Simulation summary

We ran PBEsol on Fe7InCN (F-43m) and found that its ΔH$_{mix}$ relative to Fe$_{7}$InN$_{2}$ (Fm$\bar{3}$m) and Fe$_{7}$InC$_{2}$ (Fm$\bar{3}$m) is -2.856 meV/atom, its Poisson's ratio from the Hill-averaged bulk and shear moduli is 0.322, its polycrystalline longitudinal elastic wave velocity v$_{l}$ is 6.669 km s⁻¹, its transverse elastic wave velocity in the polycrystal is 3.419 km s⁻¹ and its θ$_{D}$ from elastic constants is 520.3 K.